Simulation summary

gaseous CF3SF5, name: trifluoromethylsulfur pentafluoride; ωB97M-V//ωB97X-D3(BJ); F 2p share of the extra electron's orbital in the relaxed anion: 58 %; S 3s share of the extra electron's orbital in the relaxed anion: 27 %; S 3p share of the extra electron's orbital in the relaxed anion: 11 %; root-mean-square radius of the extra electron's orbital in the relaxed anion: 1.7 Å
one niobium atom on free-standing graphene with a double vacancy whose 4 edge atoms are replaced by oxygen; r2SCAN+rVV10 (remark: not checked against measurements; leaving the opening costs more; a lower state that displaces an atom of the sheet isn't counted); barrier to pass through the sheet from its deepest site: 1.28 eV
O vacancy near the interface of amorphous Al$_2$O$_3$ on the (001) surface of bixbyite In$_2$O$_3$, 2.4 Å into the bixbyite In2O3 from interface 1, at a site bonded to 4 In; HSE06 (remark: one site in one model; this method missed its lab check); isotropic In-115 hyperfine coupling of the atom with the most spin (charge state +1): 1381.9 MHz
β-Si$_3$N$_4$(0001) (NH$_2$: 6.0 nm⁻², NH: 6.0 nm⁻²), etch step (*N)2(*NH)SiH + H2O(g) → (*N)2SiH(OH)···*NH2 (H2O adding across the Si-N back bond (to *NH)), 1.50 nm² cell; HSE06-D3(BJ)//r2SCAN+rVV10 with a CCSD(T) cluster correction (remark: not checked against measurements); adsorption energy before reaction (negative if bound): -0.41 eV; reaction energy (from the separated reactants to the product): 0.53 eV